DFT results

GaPdLi2 (space group F-43m) by DFT (PBE) → lowest optical phonon at the zone centre (negative if imaginary) 147.5 cm⁻¹
Sr3Fe2O5Br2 (space group I4/mmm), +0.5% biaxial strain in the (001) plane by PBE+D3(BJ) (remark: not the ground state) → net magnetic moment 0.65 μB/atom
CdHgSTe (space group R3m) by DFT (LDA) → volume 28.8 Å³/atom
AlGaAsSb (space group P3m1), -1% biaxial strain parallel to (0001) by PBE0 (remark: doubtful: the run may have ended in a false, metastable or unconverged electronic or spin state) → computed smallest direct gap 0.517 eV
SnSi3C4 (space group P-43m) by GFN1-xTB (tight binding) (remark: without LO-TO splitting) → highest zone-center phonon frequency 727 cm-1
Ni2FeMn (space group Cmmm), +2.4% equibiaxial strain in (100), other strain components zero by PET-OMat-S (machine-learned potential) → energy relative to the unstrained cell 13.13 meV/atom, mean in-plane stress, positive in tension 7.474 GPa
PtNi (space group P-6m2) by DFT (PBEsol) → volume 13.1 Å³/atom
Li3SrAlTe4 (space group P-43m), +2% biaxial strain in the (001) plane, other dimensions held by PET-OMat-S (machine-learned potential) → energy relative to the unstrained cell 5.133 meV/atom, mean in-plane stress, positive in tension 1.228 GPa